Simulation summary

| crystal | space group | functional | volume [Å³/atom] |
|---|---|---|---|
| YGeSi | Cmcm | DFT (r2SCAN) | 20.9 |